Simulation summary

We ran r2SCAN meta-GGA on B2 AgMg (Pm-3m, no. 221) and found that its mean density of states in a window of roughly ±0.2 eV centred on E_F is 0.268 states/eV per atom and its ⟨v_F⟩ is 13.27 10⁵ m/s.
When Ti5Nb (Pmmm) is calculated with r2SCAN meta-GGA, the mean density of states in a window of roughly ±0.2 eV centred on E_F is 1.558 states/eV per atom.
When HfTe2 (P-3m1) is calculated with PBE+D3(BJ), the mean density of states in a window of roughly ±0.2 eV centred on E_F is 0.297 states/eV per atom, the ⟨v_F⟩ is 5.122 10⁵ m/s, the Hill-averaged shear modulus G_H is 25.67 GPa, the Young's modulus E in the Hill approximation is 60.98 GPa, the c11 is 78.75 GPa and the c12 is 13.99 GPa.
When AlCo2Ni (P21/m, no. 11) (same cell size and shape as IrCo2Ni) is calculated with vdW-DF, the mean density of states in a window of roughly ±0.2 eV centred on E_F is 0.905 states/eV per atom, the spin polarization around the Fermi energy is -40.30 % and the largest local spin magnetic moment μ_spin is 1.348 μB.
We ran r2SCAN meta-GGA on FeNi3 (P4/mmm, no. 123) and found that its mean density of states in a window of roughly ±0.2 eV centred on E_F is 0.984 states/eV per atom, its ⟨v_F⟩ is 3.173 10⁵ m/s, its spin polarization around the Fermi energy is -73.77 % and its largest local spin magnetic moment μ_spin is 2.931 μB. Experimentally, FeNi3 (Cu3Au type (L1_2), Pm-3m) has an ordered moment of 2.97 μB (for Fe, 298 K, neutron diffraction and magnetization).
We ran r²SCAN+rVV10 on ReSSe (P-6m2, no. 187) and found that its mean density of states in a window of roughly ±0.2 eV centred on E_F is 0.957 states/eV per atom.
We ran DFT-LDA on Co6TaGeSi (P-6) (spins alternating (0001) planes) and found that its mean density of states in a window of roughly ±0.2 eV centred on E_F is 1.234 states/eV per atom and its largest local spin magnetic moment μ_spin is 0.005 μB.
When TaW6 (Fmmm, no. 69) is calculated with r2SCAN meta-GGA, the mean density of states in a window of roughly ±0.2 eV centred on E_F is 0.364 states/eV per atom.
When cubic BaFeO3 (+1% biaxial strain parallel to (001), zero out-of-plane strain) is calculated with DFT (PBEsol), the mean density of states in a window of roughly ±0.2 eV centred on E_F is 0.217 states/eV per atom, the spin polarization around the Fermi energy is -12.20 %, the largest local spin magnetic moment μ_spin is 2.768 μB, the total energy per atom referenced to zero strain is 2.727 meV atom⁻¹ and the ⟨σ_∥⟩ (tension positive) is 3.446 GPa.
We ran DFT (PBEsol) on Rh2Au2CSe (P4mm) (remark: doubtful) and found that its mean density of states in a window of roughly ±0.2 eV centred on E_F is 0.383 states/eV per atom.
We ran PBE+D3(BJ) on Al4Ba (I4/mmm, no. 139) (at 4 GPa) and found that its mean density of states in a window of roughly ±0.2 eV centred on E_F is 0.229 states/eV per atom.
When AgInSn (F-43m, no. 216) is calculated with PBE+D3(BJ), the mean density of states in a window of roughly ±0.2 eV centred on E_F is 0.312 states/eV per atom and the ⟨v_F⟩ is 9.680 10⁵ m/s.